Formula, System, Functional, Weight of As-centered 4p orbitals in the relaxed anion's excess-electron orbital [%], Excess-electron orbital RMS radius (optimised anion) [Å]
gaseous AsH(tBu), name: (tert-butyl)hydridoarsenic, ωB97M-V//ωB97X-D3(BJ), 95, 1.9